Simulation summary

formula & space group & system & theory & result \\
\hline
strontium zinc tantalate & P$\bar{3}$m1, trigonal & (10$\bar{1}$1) face & DFT (r2SCAN) & specific surface energy 1.16 J m⁻² \\
Ni5Pt2 & C2/m & - & DFT (r2SCAN) & theoretical density 13.45 g cm⁻³; E$_{hull}$ (compound itself excluded from the hull) 17 meV per atom; atomisation energy per atom 5.02 eV/atom; density of states at the Fermi energy 1.06 per eV per atom \\
RaAg2GeS4 & I-42m & (001) surface & the study of adsorption in HSE06 (starting from r2SCAN+rVV10's structures) & ΔE$_{ads}$(CO) at the HSE06 level -0.17 eV \\
Y$_{2}$FeCrO$_{6}$ & P2$_{1}$/c, monoclinic & - & r2SCAN+U & largest site-resolved magnetic moment 3.97 Bohr magnetons; magnetic polarization J 0.21 T; min(E$_{non}$-FM) − E$_{FM}$ -42 meV per magnetic atom \\